transition-state theory on HSE06-D3(BJ)//r2SCAN+rVV10 gives the reaction O-InMe(dmp)* + NH3 → O-In(NH2)(dmp)* + CH4 (co-reactant's ligand exchange; following O-H* + InMe2(dmp) → O-InMe(dmp)* + CH4; the grafted In is bonded to one O of the surface; dmp = 3-dimethylaminopropyl) on α-cristobalite SiO<sub>2</sub>(101) surface with 4.9 single silanol groups/nm² (1.63 nm² cell) (remark: r2SCAN+rVV10 missed its lab check on barriers; a higher saddle may lie on the way) a log10 of the reaction rate per free site (s⁻¹) from the gas phase at 1 Torr and 100 °C of -6.8, a log10 of the reaction rate per free site (s⁻¹) from the gas phase at 1 Torr and 200 °C of -4.9, a log10 of the reaction rate per free site (s⁻¹) from the gas phase at 1 Torr and 300 °C of -3.7, a log10 of the reaction rate per free site (s⁻¹) from the gas phase at 1 Torr and 400 °C of -2.9, a common logarithm of the rate coefficient in s⁻¹ for reaction from the adsorbed state at T = 100 °C of -4.9 and a common logarithm of the rate coefficient in s⁻¹ for reaction from the adsorbed state at T = 200 °C of -1.3. transition-state theory on HSE06-D3(BJ)//r2SCAN+rVV10 with a ωB97M-V cluster correction gives the etch step (*Ge)Ge(OH)3 + H2O(g) → *GeH + Ge(OH)4(g) (H2O breaking the last Ge-Ge back bond) on Ge(111), with one H on each top Ge atom (1.25 nm² cell) (remark: r2SCAN+rVV10 missed its lab check on barriers) a log10 of the reaction rate per free site in s⁻¹ from the gas phase at 1 Torr and 25 °C of -23.6, a log10 of the reaction rate per free site in s⁻¹ from the gas phase at 1 Torr and 250 °C of -12.7, a log10 of the reaction rate per free site in s⁻¹ from the gas phase at 1 Torr and 600 °C of -6.8, a common logarithm of the rate coefficient in s⁻¹ for crossing the barrier from the adsorbed state at 25 °C of -19.9, a common logarithm of the rate coefficient in s⁻¹ for crossing the barrier from the adsorbed state at 250 °C of -6.1 and a common logarithm of the rate coefficient in s⁻¹ for crossing the barrier from the adsorbed state at 600 °C of 1.2. transition-state theory on HSE06-D3(BJ)//r2SCAN+rVV10 predicts that the reaction B2H6(g) → BH3* + BH3* (dissociative adsorption; the two halves go to opposite ends of two neighbouring dimers) at whichever two nearby dimer atoms give the lowest path (bare Si and bare Si) on 2×1-reconstructed clean Si(001) (2.36 nm² cell) (remark: r2SCAN+rVV10 missed its lab check on barriers) has a log10 of the reaction rate per free site in s⁻¹ from the gas at 1 Torr and 400 °C of 4.6, a log10 of the reaction rate per free site in s⁻¹ from the gas at 1 Torr and 600 °C of 4.1, a log10 of the reaction rate per free site in s⁻¹ from the gas at 1 Torr and 800 °C of 3.8 and a log10 of the reaction rate per free site in s⁻¹ from the gas at 1 Torr and 1000 °C of 3.7. transition-state theory on HSE06-D3(BJ)//r2SCAN+rVV10 with a ωB97M-V cluster correction predicts that the etch step Cl2(g) → Cl (on the site's neighbour Ge) + Cl (on the site's own Si), with the surface's Si-Ge parted (the first reaction of Cl2 near the Si-Si back bond of (*Ge)(*GeH)(*Si)SiH) on Si0.5Ge0.5(100)-(2×1), with one H on each dimer atom (at a site with one Si that starts bonded to H at 1.49, Si at 2.36, Ge at 2.40 and Ge at 2.45 Å, 1.22 nm² cell) (remark: r2SCAN+rVV10 missed its lab check on barriers; another bond may react more easily; one random arrangement of the alloy) has a log10 of the reaction rate per free site in s⁻¹ from the gas phase at 1 Torr and 25 °C of -9.4, a log10 of the reaction rate per free site in s⁻¹ from the gas phase at 1 Torr and 250 °C of -4.1, a log10 of the reaction rate per free site in s⁻¹ from the gas phase at 1 Torr and 600 °C of -1.1, a common logarithm of the rate coefficient in s⁻¹ for crossing the barrier from the adsorbed state at 25 °C of -2.5 and a common logarithm of the rate coefficient in s⁻¹ for crossing the barrier from the adsorbed state at 250 °C of 3.9. transition-state theory on r2SCAN+rVV10 gives the reaction H2S(g) → SH* + H* (dissociative adsorption; SH goes to the Ga atom and H to the P atom) at two bonded surface atoms (bare Ga and bare P) on pristine (110) facet of GaP (1.25 nm² cell) (remark: this method missed its lab check on barriers) a log10 of the reaction rate per free site (s⁻¹) from the gas phase at 1 Torr and 400 °C of 2.9, a log10 of the reaction rate per free site (s⁻¹) from the gas phase at 1 Torr and 550 °C of 2.9, a log10 of the reaction rate per free site (s⁻¹) from the gas phase at 1 Torr and 700 °C of 2.9, a common logarithm of the rate coefficient in s⁻¹ for reaction from the adsorbed state at T = 400 °C of 6.9, a common logarithm of the rate coefficient in s⁻¹ for reaction from the adsorbed state at T = 550 °C of 8.0 and a common logarithm of the rate coefficient in s⁻¹ for reaction from the adsorbed state at T = 700 °C of 8.8. transition-state theory on RPBE//r2SCAN+rVV10 predicts that the reaction Si2H6(g) → SiH3* + SiH3* (dissociative adsorption; SiH3 goes to the Ga atom and SiH3 to the As atom) at two bonded surface atoms (bare Ga and bare As) on clean GaAs(110) (1.35 nm² cell) (remark: r2SCAN+rVV10 missed its lab check on barriers) has a log10 of the reaction rate per free site in s⁻¹ from the gas at 1 Torr and 400 °C of -10.3, a log10 of the reaction rate per free site in s⁻¹ from the gas at 1 Torr and 550 °C of -8.1 and a log10 of the reaction rate per free site in s⁻¹ from the gas at 1 Torr and 700 °C of -6.5. transition-state theory on rev-vdW-DF2//r2SCAN+rVV10 gives the reaction MeOH → OMe* + H* (dissociative adsorption) on unpassivated InP(110) surface (1.47 nm² cell) (remark: r2SCAN+rVV10 missed its lab check on barriers) a log10 of the reaction rate per free site in s⁻¹ from the gas at 1 Torr and 100 °C of -4.0, a log10 of the reaction rate per free site in s⁻¹ from the gas at 1 Torr and 200 °C of -2.8, a log10 of the reaction rate per free site in s⁻¹ from the gas at 1 Torr and 300 °C of -2.0, a log10 of the reaction rate per free site in s⁻¹ from the gas at 1 Torr and 400 °C of -1.3, a log10 of the rate coefficient in s⁻¹ for crossing the barrier out of the adsorbed state at 100 °C of -4.0 and a log10 of the rate coefficient in s⁻¹ for crossing the barrier out of the adsorbed state at 200 °C of -0.5. transition-state theory on RPBE//r2SCAN+rVV10 predicts that the reaction O-InCl2* + H2O → O-InCl(OH)* + HCl (co-reactant's ligand exchange; following O-H* + InCl3 → O-InCl2* + HCl; the grafted In is bonded to one O and two OH of the surface) on hydroxylated β-Ga<sub>2</sub>O<sub>3</sub>(010) with a terminal-OH coverage of 5.8 per nm² and a bridging-OH coverage of 5.8 per nm² (1.37 nm² cell) (remark: r2SCAN+rVV10 missed its lab check on barriers; the barrier may be largely the molecule's release from another site) has a log10 of the reaction rate per free site in s⁻¹ from the gas at 1 Torr and 100 °C of -7.8, a log10 of the reaction rate per free site in s⁻¹ from the gas at 1 Torr and 200 °C of -5.9, a log10 of the reaction rate per free site in s⁻¹ from the gas at 1 Torr and 300 °C of -4.6 and a log10 of the reaction rate per free site in s⁻¹ from the gas at 1 Torr and 400 °C of -3.6.